Computed values

HfMoSe4, two-dimensional (2D) nanosheet by LDA → work function 5.87 eV
HfZrTe2Se2, two-dimensional (2D) nanosheet, biaxially strained in plane by +1.6% by PW91 → work function 4.89 eV
MoReS3Se, two-dimensional (2D) nanosheet, uniaxial strain εxx = +1.5%, x ∥ shortest lattice vector by PBE (remark: doubtful) → work function 4.55 eV
SnCuO2, sheet, +2.4% uniaxial strain in its plane, at right angles to a shortest lattice vector by revPBE+D3(BJ)+U (remark: doubtful) → work function 5.13 eV
TaPtS3Se, two-dimensional (2D) nanosheet, biaxially strained in plane by +1% by r2SCAN → work function 5.00 eV
Nb2SeTe3, two-dimensional (2D) nanosheet by PW91 → work function 5.13 eV
SnSeTe, sheet, on the lattice of ZrSeTe by r2SCAN (remark: doubtful) → work function 5.44 eV
WVS4, two-dimensional (2D) nanosheet by revPBE → work function 5.76 eV